When AlHf4N3 in P6_3/mmc is calculated with DFT (PBEsol), the compression modulus is 206 GPa.